- C9H5N (P-1), +0.75% biaxial strain in the (001) plane: r2SCAN+D3(BJ) lattice constant a 3.786 Å, lattice constant b 8.861 Å, lattice constant c 10.16 Å, density 1.286 g/cm³, mean distance to the nearest neighbour 1.148 Å, shortest distance from H to its first shell of neighbours 1.081 Å